{"compound": "cubic boron phosphide", "system": "-0.75% biaxial strain in the (110) plane", "method": "PBEsol on HSE06 bands+SOC", "electron mobility at 300 K (mean over directions) [cm²/(V s)]": 1370, "electron mobility at 300 K (in the strained plane, on average) [cm²/(V s)]": 985.1, "electron mobility at 300 K (normal to the strained plane) [cm²/(V s)]": 2139, "hole mobility at 300 K (mean over directions) [cm²/(V s)]": 1363, "hole mobility at 300 K (in the strained plane, on average) [cm²/(V s)]": 1677, "hole mobility at 300 K (normal to the strained plane) [cm²/(V s)]": 735.0, "lab value": "unstrained BP (F-43m): hole mobility 70 cm²/(V s) (300 K); unstrained BP (zincblende, F-43m): electron mobility 40 cm²/(V s) (300 K, approximate)"}
{"compound": "3C-SiC", "space_group": "F-43m", "system": "+2% uniaxial strain along [110]", "method": "PBEsol on HSE06 bands+SOC", "electron mobility at 300 K (mean over directions) [cm²/(V s)]": 2517, "electron mobility at 300 K (along the stress) [cm²/(V s)]": 3633, "electron mobility at 300 K (across the stress, on average) [cm²/(V s)]": 1959, "hole mobility at 300 K (mean over directions) [cm²/(V s)]": 263.0, "hole mobility at 300 K (along the stress) [cm²/(V s)]": 185.3, "hole mobility at 300 K (across the stress, on average) [cm²/(V s)]": 301.8, "lab value": "unstrained SiC (3C, F-43m): hole mobility 0.004 m²/(V s) (300 K); unstrained SiC (β, F-43m): electron mobility 0.1 m²/(V s), or 1000 cm²/(V s) (300 K, intrinsic)"}
{"compound": "zinc-blende aluminum phosphide", "system": "+2% biaxial strain in the (001) plane", "method": "PBEsol on HSE06 bands+SOC", "electron mobility at 300 K (mean over directions) [cm²/(V s)]": 583.5, "electron mobility at 300 K (in the strained plane, on average) [cm²/(V s)]": 734.1, "electron mobility at 300 K (normal to the strained plane) [cm²/(V s)]": 282.4, "hole mobility at 300 K (mean over directions) [cm²/(V s)]": 234.6, "hole mobility at 300 K (in the strained plane, on average) [cm²/(V s)]": 197.5, "hole mobility at 300 K (normal to the strained plane) [cm²/(V s)]": 308.8, "lab value": "unstrained AlP (zincblende, F-43m): electron mobility 80 cm²/(V s) (300 K, high-purity)"}
{"compound": "GaAlN2", "space_group": "P4/mmm", "system": "+1.5% uniaxial strain along [110]", "method": "PBEsol on HSE06 bands+SOC", "electron mobility at 300 K (mean over directions) [cm²/(V s)]": 884.8, "electron mobility at 300 K (along the stress) [cm²/(V s)]": 763.5, "electron mobility at 300 K (across the stress, on average) [cm²/(V s)]": 945.5, "lab value": "Al0.5Ga0.5N (alloy, P63mc): electron mobility 74 cm²/(V s) (film, 4.4e+18 carriers per cm³, n-type, Si-In co-doped)"}
{"compound": "AlBP₂", "space_group": "P3m1, No. 156", "method": "PBEsol on HSE06 bands+SOC", "electron mobility at 300 K (mean over directions) [cm²/(V s)]": 607.6, "electron mobility at 300 K (in the basal plane) [cm²/(V s)]": 542.4, "electron mobility at 300 K (along c) [cm²/(V s)]": 738.0, "electron mobility at 300 K (in the strained plane, on average) [cm²/(V s)]": 640.2, "electron mobility at 300 K (normal to the strained plane) [cm²/(V s)]": 542.4, "hole mobility at 300 K (mean over directions) [cm²/(V s)]": 272.2}
{"compound": "AlGa₂BN₄", "space_group": "P-42m, No. 111", "system": "+0.75% biaxial strain in the (001) plane", "method": "PBEsol on HSE06 bands+SOC", "electron mobility at 300 K (mean over directions) [cm²/(V s)]": 944.9, "electron mobility at 300 K (in the strained plane, on average) [cm²/(V s)]": 934.3, "electron mobility at 300 K (normal to the strained plane) [cm²/(V s)]": 966.1, "hole mobility at 300 K (mean over directions) [cm²/(V s)]": 70.82, "hole mobility at 300 K (in the strained plane, on average) [cm²/(V s)]": 71.38, "hole mobility at 300 K (normal to the strained plane) [cm²/(V s)]": 69.69}
{"compound": "B₂AlN₃", "space_group": "I-4m2, No. 119", "method": "PBEsol on HSE06 bands+SOC", "electron mobility at 300 K (mean over directions) [cm²/(V s)]": 540.1, "electron mobility at 300 K (in the basal plane) [cm²/(V s)]": 492.2, "electron mobility at 300 K (along c) [cm²/(V s)]": 635.9, "hole mobility at 300 K (mean over directions) [cm²/(V s)]": 81.10, "hole mobility at 300 K (in the basal plane) [cm²/(V s)]": 87.96, "hole mobility at 300 K (along c) [cm²/(V s)]": 67.39}